At the HSE06 level, MnPtSe2S2 (#10) (4 + 4 superlattice) shows a net magnetization of 0.50 μB per atom.